| Compound | Case | Functional | Remark | Defect-induced initial-state Si 2p binding-energy shift averaged over 4 atoms 3.9 Å from the defect center [eV] | Defect-induced Ge 2p core-level binding-energy shift without final-state effects, for an individual atom 3.9 Å from the defect centre [eV] | Defect-induced Si 2p core-level binding-energy shift without final-state effects, for an individual atom 4.5 Å from the defect centre [eV] |
|---|---|---|---|---|---|---|
| coherently strained Si0.5Ge0.5 on (001) silicon | Si vacancy (charge 0; 0.7 Å into the Si0.5Ge0.5 from the interface; nearest its centre are Si at 2.0 Å, Si at 2.0 Å and Ge at 2.1 Å) in a stack | PBEsol on HSE06 geometries | atoms' shifts narrowly missed their lab check; one small model of the interface | -0.08 | -0.08 | 0.04 |